Computed values

[HSE06 ΔSCF on r2SCAN+rVV10 geometries] bare anatase TiO2(101), surface Ti atom (bonded to 5 O, and to Cl of the adsorbate; 0.8 Å below the adsorbate-free surface's top heavy atom; one of 3 alike) beside intact adsorbed ZrCl4, coverage 0.86 per nm² (remark: its lab check passed, but had no case like this; less sure, as electrons probably drifted into a level that the hole pulls down; less sure for a transition metal in a compound): Ti 2p3/2 binding energy shift relative to the substrate peak = -0.02 eV
[HSE06 on r2SCAN geometries] amorphous indium gallium zinc oxide with an atomic ratio of In:Ga:Zn = 2:1:3, O atom (bonded to 2 In, 1 Ga and 1 Zn; 2.77 Å from the defect) at an O vacancy holding one H (charge -1; as H on metal; the missing O was bonded to 2 In and 1 Ga; nearest metals In at 1.9 Å, Ga at 1.9 Å, In at 2.4 Å, Zn at 2.6 Å and Zn at 3.3 Å) (remark: such values missed their lab check; a learned potential made the glass; it may ionize in a larger cell; metals trap two of the electrons, and in HSE06 such forms are almost never as stable as charge +1): electric quadrupole coupling constant C_Q of the O-17 nucleus = -2.64 MHz
[HSE06-D3//r2SCAN+rVV10] Ta(NtBu)(NEt2)3 adsorbed on hydroxylated β-Ga2O3(010), with 5.8 terminal OH and 5.8 bridging OH per nm², coverage 0.49 per nm², reacted: TaC16H40N4 (with H from the surface, on O) (remark: not checked against measurements; other products may be lower): reactive adsorption energy from the gas (negative if exothermic) = -1.89 eV
[r2SCAN+rVV10] SiMe3(NMe2) adsorbed on Ge(110), with one H on each top Ge atom, coverage 0.74 per nm², intact: Q_Bader(adsorbate), net = 0.00 e, E_vac(after adsorption) − E_vac(before adsorption) = -0.17 eV
[LAK on r2SCAN geometries] amorphous In-Ga-Zn oxide (In:Ga:Zn = 3:1:1), O atom (bonded to 4 In; 3.28 Å from the defect) at interstitial H (charge -1; as a hydroxyl; nearest metals Zn at 2.4 Å, Zn at 2.7 Å, In at 2.7 Å, In at 2.9 Å and In at 2.9 Å) (remark: such values missed their lab check; a learned potential made the glass; metals trap two of the electrons, and in HSE06 such forms are almost never as stable as charge +1; includes a lasting rearrangement of the glass): electric quadrupole coupling constant C_Q of the O-17 nucleus = -2.41 MHz
[HSE06] O vacancy with 2 N in place of 2 O beside it near the interface of orthorhombic Hf0.5Zr0.5O2(100) on amorphous SiO2, 0.3 Å from interface 1, on the orthorhombic Hf₀.₅Zr₀.₅O₂ side (remark: one site in one model; the defect moves or rebonds away from this site; this method missed its lab check): ε(+6/+5) − E_VBM (orthorhombic Hf₀.₅Zr₀.₅O₂) = 1.04 eV
[PBEsol on HSE06 geometries] non-crystalline HfO₂ layer over a non-crystalline InGaZn₄O₇ underlayer, O vacancy with added NH (charge +6; 1.6 Å into the amorphous InGaZn4O7 from the interface; nearest its centre are O at 1.7 Å, O at 1.8 Å and H at 1.9 Å) in a stack (remark: atoms' shifts narrowly missed their lab check; one small model of the interface; includes a wider rearrangement of the stack; an unsure alignment; atoms move off their sites; the passivant doesn't stay bonded at the defect): initial-state contribution to the defect-induced O 1s binding-energy shift of an atom 1.7 Å from the defect's center = 3.33 eV, initial-state contribution to the defect-induced O 1s binding-energy shift of an atom 1.8 Å from the defect's center = 0.08 eV, initial-state contribution to the defect-induced Zn 2p binding-energy shift of an atom 2.0 Å from the defect's center = 0.10 eV, initial-state contribution to the defect-induced O 1s binding-energy shift of an atom 2.1 Å from the defect's center = 3.59 eV, initial-state contribution to the defect-induced O 1s binding-energy shift of an atom 2.5 Å from the defect's center = 0.50 eV, initial-state contribution to the defect-induced Hf 4f binding-energy shift of an atom 2.5 Å from the defect's center = 0.30 eV
[PBEsol on rescaled r2SCAN geometries] AlSc in Pm-3m, No. 221, self-supporting film (orientation (100), thickness 0.51 nm), thickness 3 atomic layers, two Al-terminated surfaces, T = 300 K, I ∥ [010] (remark: not checked against measurements): G_ball/W = 4.45 G₀/nm, ballistic conductance per unit area = 0.686 ×10¹⁵ S/m², ballistic conductance per unit area relative to bulk = 1.84, σ/σ_bulk in the constant relaxation time approximation with τ = τ_bulk = 2.39
[r2SCAN+rVV10] hydroxylated α-Al₂O₃(0001) with a bridging OH density of 15.3 nm⁻², band of the symmetric C-H stretch of CH2 bonded to C and Si (one mode per cell) at the reacting site after the step O-H* + Si(nPr)Cl3 → O-Si(nPr)Cl2* + HCl, cell covering 1.4 square nanometres (remark: not checked against measurements; the product may have lower forms): surface-normal component of the infrared intensity per cell = 3.5 km/mol
[r2SCAN+rVV10] wurtzite AlN co-doped with Mg (8.33% of cation sites) and Hf (8.33% of cation sites), biaxially strained (+2%) (0001) film, single Al₄₀Mg₄Hf₄N₄₈ SQS, coherent polarization reversal through the layered hexagonal phase (remark: this method missed its lab check; real films switch at far lower fields): homogeneous-switching coercive field from the path's steepest slope, forward = 20.6 MV/cm, Ec (intrinsic, max. path slope, backward) = 20.3 MV/cm
[r2SCAN+rVV10] Ta(NtBu)(NEt2)3 adsorbed on bare AlN(10-10), coverage 0.59 per nm², intact (remark: partly dissociated, with a bond stretched by over 18%): E_def,surf = 0.95 eV, adsorbate contribution to the deformation energy = 3.85 eV, interaction energy of the deformed adsorbate and surface = -9.37 eV, E_ads,nl (nonlocal dispersion part of the adsorption energy) = -1.38 eV
[ωB97M-V//r2SCAN+rVV10] HfF4(100) with one added HfF4 unit, reaction Hf(C2H5)4* → Hf(C2H5)4(g) at the added Hf atom (originally bonded to 6 F), 1.52 nm² cell (remark: not checked against measurements): energy required for desorption of the etch product = 1.48 eV